{"formula": "In₂O₃:Se (Ia-3, 6.25% of In sites, [Se] = 1.9×10²¹ cm⁻³)", "case": "neutral dopant in a periodic supercell, site coordinated by 6 O, undoped r2SCAN lattice parameters, site symmetry 1, without SOC", "xc": "TASK on r2SCAN geometries", "remark": "not checked against measurements; another form is close in energy, and other methods may prefer it", "dopant-induced VB edge shift (host-core reference) [eV]": -0.046, "unfolded spectral weight of the valence band maximum [%]": 73, "VBM weight on Se [%]": 0.3, "shift of the conduction band minimum on doping, referenced to the host atomic cores [eV]": 0.184, "unfolded spectral weight of the conduction band minimum [%]": 76, "Se-projected weight of the conduction-band edge [%]": 4.5}
{"formula": "aluminum monophosphide", "sg": "F4̄3m", "case": "decohesion between adjacent (110) planes, cleaved between atomic layers 1.94 Å apart, each surface terminated by both Al and P", "xc": "DFT (r2SCAN)", "remark": "not checked against measurements", "work of cleavage into two relaxed (1×1) surfaces [J/m^2]": 2.09, "unrelaxed cleavage energy (total for both faces) [J/m^2]": 3.17, "maximum traction under rigid separation [GPa]": 20.4, "separation δ at maximum traction [Å]": 0.64, "unrelaxed cleavage energy per broken bond [eV]": 2.10}
{"formula": "F-43m GaP host with carbon incorporated at 3.12% of the phosphorus lattice positions (7.7×10²⁰ cm⁻³)", "case": "regularly spaced neutral dopants, constrained to the pristine r2SCAN cell, no SO coupling", "xc": "HSE06 on r2SCAN geometries", "remark": "not checked against measurements", "conduction band energy at the L point with respect to the CBM in the pristine host [eV]": 0.240, "L-valley energy shift with respect to the CB edge due to doping [eV]": -0.038, "Γ-valley energy relative to the conduction band minimum in the undoped host [eV]": 0.508, "Δ(E_Γ − E_c) of the Γ conduction valley on doping [eV]": -0.048}
{"formula": "reaction Ti(cyclo[CCHCHCHCH])* → Ti* + cyclo[CCHCHCHCH]* on Al-terminated γ-TiAl(110) precovered with 15.3 Al per nm²", "case": "cell cross-section 1.37 nm^2", "xc": "harmonic transition-state theory on rev-vdW-DF2", "remark": "this method missed its lab check on clean surfaces' barriers; the surface itself rearranges; the layer rearranges into a higher form than its reference, and a lower one may exist; the barrier may be far too high, as the path may not begin at the reactant's lowest pose; only an estimate, as no saddle converged", "log10 of the forward rate coefficient in s⁻¹ at 200 °C": -11.1, "log10 of the forward rate coefficient in s⁻¹ at 300 °C": -6.8, "log10 of the forward rate coefficient in s⁻¹ at 400 °C": -3.8}
{"formula": "[In(C₂H₈N₂)₃]³⁺ in aqueous solution", "case": "octahedral, singlet, ligand bound by 6 amine N; ligand, in any protonation state: ethylenediamine", "xc": "ωB97M-V/SMD//B3LYP-D4 with 12 explicit outer waters", "total outer-water charge (IAO) [e]": 0.31}
{"formula": "a-InZnO (In:Zn = 1:5)", "case": "O atom (neighbours Zn at 1.94 Å (which has 3 O), Zn at 2.00 Å (4 O), Zn at 2.00 Å (4 O), Zn at 2.09 Å (4 O); 2.35 Å from the defect) at an O vacancy (charge +2; the missing O was bonded to 4 Zn; nearest metals Zn at 2.0 Å, Zn at 2.4 Å, Zn at 2.4 Å, Zn at 2.5 Å and Zn at 3.2 Å)", "xc": "LAK with a full core hole on r2SCAN geometries", "remark": "such values missed their lab check; a learned potential made the glass; includes a lasting rearrangement of the glass", "O K-edge absorption onset shift relative to the same atom without the defect [eV]": -0.07, "shift of the intensity-weighted mean energy of the O K-edge absorption vs. the same atom with the defect absent [eV]": -0.34}
{"formula": "cubic yttrium(III) oxide", "case": "Ge–H defect pair (Ge_Y–Hᵢ), charge +1, spin 1/2, on the Y site with 6 O at a mean 2.28 Å, about C1 symmetry, nucleus: O with 3 Y at 2.23 to 2.25 Å, 2.59 Å from the atom with the most spin", "xc": "DD-PBE0 on HSE06 geometries", "remark": "this charge is never the stable one", "a_iso(¹⁷O) [MHz]": -37.4, "¹⁷O dipolar hyperfine coupling T (A∥ = a_iso + 2T) [MHz]": -12.1, "nuclear quadrupole coupling constant of ¹⁷O [MHz]": -1.27, "∫(ρ↑ − ρ↓) dV over the atom's Voronoi cell [electrons]": 0.079}
{"formula": "reaction of Co(tmeda)Cl₂ with OH in the gas phase to form Co(CH₃N(CH₂)CH₂CH₂N(CH₃)CH₃)Cl₂ + H₂O", "case": "tmeda: tetramethylethylenediamine", "xc": "PBE0-D3(BJ)//ωB97X-D3(BJ)", "remark": "the same calculation in ωB97M-V missed its lab check on activation energies; spin-contaminated; a far lower saddle may exist", "298 K activation enthalpy for the triplet channel measured from the separated-reactant asymptote [kJ mol⁻¹]": -56.2}
{"formula": "substrate-free HfO₂ film 6 cation layers thick, cut parallel to the (001) plane of the antipolar Pbca crystal", "case": "indexing cell: 10.0 × 5.2 × 5.0 Å, surfaces: bare, defects per 52 Å² cell: 2 La_Hf and 1 V_O, dopant position: outermost cation layer", "xc": "LDA on r2SCAN+rVV10 geometries", "remark": "the same calculation in r2SCAN+rVV10 missed its lab check", "energy of segregation from the slab's innermost layers (negative when energetically favourable) [eV per La]": -1.201}
{"formula": "BaZrO₃ (perovskite, 8 f.u. cell, 1 Cd in place of Ba)", "case": "σ = 0, SG Pm", "xc": "DD-PBE0 on r2SCAN+rVV10 geometries", "remark": "not checked against measurements", "computed bandgap [eV]": 4.94}
{"formula": "aqueous-phase oxidation of Si(OH)₃-Ge(GeH₃)₃ (a cluster representing SiGe) at the Si-Ge bond by the HO₂⁻ ion", "case": "stepwise oxidation mechanism, 3 additional explicit waters, etchant concentration 1 mol/L", "xc": "r2SCAN-D4/SMD//B3LYP-D4", "remark": "this method missed its lab check; a structure keeps a stray imaginary mode", "Gibbs free energy of association of the separated reactants into the reactant complex at 25 °C [kJ mol⁻¹]": -23.6}
{"formula": "SiCl₂I(a) → SiCl₂(a) + I(a) on CoSi₂(110)-Co/Si", "xc": "rev-vdW-DF2", "remark": "not checked against measurements", "reaction energy for separately adsorbed reactants and products [eV]": -0.02}
{"formula": "rhombohedral LaAlO3", "sg": "R-3c", "case": "Sn on Al's site, in its lowest form at each charge", "xc": "DFT (r2SCAN)", "remark": "one charge would lose its carrier to a band; not checked against measurements", "transition level (+/-) above E_v [eV]": 4.50}
{"formula": "F-43m ZnSe host with chlorine incorporated at 1.56% of the selenium lattice positions (3.4×10²⁰ cm⁻³)", "case": "regularly spaced neutral dopants, constrained to the pristine r2SCAN cell, no SO coupling", "xc": "LAK on r2SCAN geometries", "remark": "not checked against measurements", "free-electron-to-donor ratio n/N_D": 1}
{"formula": "titanium", "sg": "P6₃/mmc", "case": "Ar at a vacancy trap site", "xc": "DFT (r2SCAN)", "remark": "not checked against measurements", "log₁₀(N_vac/N_host) for a trapped Ar fraction of 0.5 at T = 100 °C": -36.5, "log₁₀(N_vac/N_host) for a trapped Ar fraction of 0.5 at T = 400 °C": -21.1, "log₁₀(N_vac/N_host) for a trapped Ar fraction of 0.5 at T = 800 °C": -13.9}
{"formula": "monoclinic HfO2", "sg": "P21/c", "case": "Ti on Hf's site next to interstitial F, charge -1, atom: F with 3 Hf at 2.18 to 2.35 Å and 6 O at 2.26 to 2.59 Å, part of the defect", "xc": "r2SCAN ΔSCF", "remark": "such values missed their lab check, which had only other elements", "F 1s BE shift referenced to the fluorine-on-oxygen defect with charge +1 [eV]": -2.05, "F 1s initial-state CLS vs. F_O (q = +1) [eV]": -1.86, "final-state contribution to the F 1s core-level shift relative to F on the O site in charge state +1 [eV]": -0.19}
{"formula": "the reaction Ni(PF3)4(g) + 1/2 [AlI3]2(g) + 3/2 H2(g) → NiAl(s) + 4 PF3(g) + 3 HI(g)", "xc": "RPBE//rev-vdW-DF2", "remark": "this method missed its lab check, putting depositions too far uphill", "ΔG_rxn (200 °C, each gas at 1 bar) [eV]": -0.21}
{"formula": "a free-standing (100) film of 6 cation layers cut from polar orthorhombic (Pca21) Hf0.5Zr0.5O2", "case": "polar axis c, Hf and Zr in alternate planes, with 1 × (O replaced by 2 Cl) on each face per 26 Å² cell", "xc": "one-shot HSE06 on r2SCAN+rVV10 orbitals and geometries", "remark": "not checked against measurements; the k-mesh can miss a band edge", "EA (bulk band edge, positive polar face) [eV]": 3.34, "bulk-referenced electron affinity (negative polarization face) [eV]": 3.89}
{"formula": "4H-carborundum", "case": "Ga–vacancy defect pair (Ga_Si–Vac_Si), hh configuration (hexagonal Si site + hexagonal Si site), total magnetic moment 1 μB for q = 0 and 2 μB for q = -1, metastable configuration for q = -1", "xc": "hybrid DFT (HSE06)", "remark": "the same atoms are lower as another defect; may be a broken-symmetry spin state; the spin is unsure; the pair isn't bound at some charges; such values missed their lab check", "0 K emission peak width (FWHM) for capture of a CBM electron by the 0 charge state [eV]": 0.36, "emission FWHM at 0 K for hole capture in charge state -1 [eV]": 0.31}
{"formula": "dissociation of adsorbed CH₃CH(CH₃)OH into adsorbed CH₃C(CH₃)OH and H on CH₂CHCH₂-precovered Mo(110) (2.7 CH₂CHCH₂ per nm²)", "case": "cell cross-section 1.12 nm^2", "xc": "harmonic transition-state theory on rev-vdW-DF2", "remark": "this method missed its lab check on clean surfaces' barriers; may be too fast, as any rise to the separated fragments isn't counted", "log10 of the forward rate coefficient in s⁻¹ at 200 °C": 2.3, "log10 of the forward rate coefficient in s⁻¹ at 300 °C": 4.2, "log10 of the forward rate coefficient in s⁻¹ at 400 °C": 5.5, "log10 of the probability of reaction per impinging gas molecule at 300 °C, provided the layer does not block it": -6.9}
{"formula": "the reaction CHCHCHCHC* → CHCHCHC* + CH* on Pt(111)", "xc": "harmonic transition-state theory on optB88-vdW//rev-vdW-DF2", "remark": "the same calculation in rev-vdW-DF2 missed its lab check on barriers", "log10 of the forward rate coefficient in s⁻¹ at 200 °C": 0.4, "log10 of the forward rate coefficient in s⁻¹ at 300 °C": 2.7, "log10 of the forward rate coefficient in s⁻¹ at 400 °C": 4.3, "log₁₀(k_−1/s⁻¹), reverse step, per site with θ = 1 for each reacting adsorbate, T = 300 °C": 1.3}
{"formula": "gaseous GeH2(NCMe)", "case": "name: (acetonitrile)dihydridogermanium", "xc": "binary-encounter-Bethe (BEB) theory on G0W0 levels//ωB97X-D3(BJ)", "remark": "not checked against measurements", "electron energy at the ionization cross section maximum [eV]": 62}
{"formula": "polar orthorhombic (Pca21) ZrO₂ with Lu on 6.25% of the cation sites and compensating vacancies on 1.56% of the O sites", "case": "Zr₃₀Lu₂O₆₃ SQS (one configuration), (111) film strained biaxially by -2%, collective polarization reversal, o-t-o path", "xc": "DFT (PBEsol)", "remark": "not checked against measurements; probably an upper bound", "transition-state energy for polarization switching, relative to the initial polar state [meV per formula unit]": 24.7}
{"formula": "amorphous SiO₂ film surface carrying 4.1 fluorine atoms per nm²", "case": "ligand transfer F* + Al(C2H5)3 → C2H5* + AlF(C2H5)2, which hands C2H5 to a top Si atom (originally bonded to 3 O and 1 F), 1.45 nm^2 surface supercell", "xc": "ωB97M-V//r2SCAN+rVV10 with a CCSD(T) cluster correction", "remark": "r2SCAN+rVV10 missed its lab check on barriers; a higher saddle may lie on the way; one patch of a glass that a learned potential made; the surface is metastable, as it has a lower form", "intrinsic barrier from the adsorbed state [eV]": 1.08, "E_TS relative to the separated reactants [eV]": 0.33, "transition-state energy relative to the adsorbed products [eV]": 1.50}